DFT results

With r2SCAN, we obtain for Zn(OH)F (space group Pnma) a hole self-trapping energy of 0.53 eV and a depth of the self-trapped hole's level of 1.69 eV.

With r2SCAN, we obtain for the (10-17) surface plane of Ni2IrPt (space group No. 166) a surface energy of 2.2 J/m2.

Calculations on Ca2MgCrN4 (space group No. 82) with r2SCAN+rVV10 yield a formation energy of -1.0 eV/atom.

With HSE06, we obtain for ReAl2Si (space group P42/mnm) a theoretical band gap of 0.9 eV.

With HSE06, we obtain for Ca20Si8O33(CO3)3 (space group No. 1) a theoretical band gap of 4.9 eV.

With r2SCAN, we obtain for In2VO4(AsO4) (space group Pmmn) a formation energy of -1.9 eV/atom.

Calculations on the (110) surface plane of NbMo2Au2 (space group No. 139) with r2SCAN+rVV10 yield a work function of 4.6 eV.

With r2SCAN+U+rVV10, we obtain for Mn3H13P7O17 (space group P1) an exfoliation energy of 5.8 meV/Å².

With the study of a defect (r2SCAN, against HSE06's band edges, with one trapped carrier's self-interaction removed), we obtain for nitrogen incorporated on the oxygen sublattice (N_O) in Ag2Au3Sc5O10 (space group No. 12) a defect's formation energy in mid-gap, under the growth that favours it of 4.26 eV.

With r2SCAN+rVV10, we obtain for Na16Hg3Te8 (space group No. 160) a shear modulus of 9 GPa and a Young's modulus of 25 GPa.

Calculations on PtMo2O8 (space group P213) with HSE06 yield a net magnetic moment of 0.0 μB/atom.

With r2SCAN, we obtain for NdYZn2As2O2 (space group No. 160) a density of 6.26 g/cm³ and an energy above competing phases of 15 meV/atom.